Simulation summary

Compound & System & Functional & Remark & Result \\
\hline
monoclinic ZrO2 & platinum substitutional on zirconium (Pt_Zr), charge +1, spin 1/2, about C1 symmetry, nucleus: O with 3 Zr at 2.05 to 2.19 Å, 2.79 Å from the atom with the most spin & r2SCAN on HSE06 geometries & - & oxygen-17 quadrupole coupling constant (QCC) 0.80 MHz; spin density integrated over the atom's Voronoi cell 0.031 electrons \\
β-Si3N4(0001) with 6.0 × 10¹⁴ Cl/cm² and 6.0 × 10¹⁴ NH/cm² & etch step (*N)SiCl3 + Cl2(g) → *NCl + SiCl4(g) (Cl2 breaking the last Si-N back bond; once the site has reacted with 2 HCl), A_cell = 1.50 nm² & r2SCAN+rVV10 & not checked against measurements; includes the strain of a crowded layer & ΔE_ads prior to reaction (< 0 when bound) -0.23 eV; reaction energy from separated reactants to separated products -0.83 eV; final-state energy relative to the separated reactants (products still adsorbed) -1.19 eV; desorption energy E_des of the volatile product 0.36 eV \\
H diffusing outward at the Pt(111) surface & H coverage 10.6 atoms/nm² (5 per cell), most weakly bound atom moving from its most stable subsurface site (depth ≤ 2.15 Å) to its most stable surface site, the rest staying adsorbed & RPBE on rescaled rev-vdW-DF2 geometries & not checked against measurements & overall barrier height excluding zero-point energy 0.14 eV \\
adsorbate-free (111) surface of CoSi2 with Si/Co/Si as its top three atomic layers & W atom (bonded to O and 4 Cl, and to Si and Co of the surface) of intact adsorbed WOCl4, areal coverage of 0.91 per square nanometer & r2SCAN ΔSCF on r2SCAN+rVV10 geometries & not checked against measurements; partly dissociated, with a bond stretched by over 18%; at best metastable, as a reacted form is lower; less sure for a transition metal in a compound & E_B(W 4f7/2) + φ(adsorbate-free surface) − E_B(W 4f7/2 of gaseous WOCl4, site bonded to O and 4 Cl) -5.18 eV; initial-state part of the W 4f7/2 shift (relative to W bonded to O and 4 Cl in gaseous WOCl4, after adding the adsorbate-free surface's work function) -1.63 eV; final-state (screening) part of the W 4f7/2 shift (relative to W bonded to O and 4 Cl in gaseous WOCl4, after adding the adsorbate-free surface's work function) -3.55 eV \\